{"formula": "Cs4BiCl", "sg": "P4/mmm", "xc": "r2SCAN+rVV10", "magnetic moment [μB/atom]": 0.00}